DFT results

Q: What does BEEF-vdW give for Ca2MnCl6 (R-3, No. 148) (remark: without LO-TO splitting)?
A: The top zone-centre optical mode is 236 cm-1.

Task: estimate the r2SCAN+rVV10 result for PbCo2F6 (P-31m, No. 162).
Answer: calculated band gap 1.80 eV

Task: estimate the PET-OMAD-S (machine-learned potential) result for Ba2AlGaSn2H2 (P3m1) (+0.75% uniaxial strain along [0001]).
Answer: mean atomic volume 23.4 Å³ per atom

Q: What does HSE give for SrGeF (R-3m, No. 166)?
A: The heat of formation is -2.26 eV per atom.